Calculated properties

With r²SCAN, we obtain for LaCu2Al3 [P6/mmm] a ρ(300 K) of 16 uOhm cm.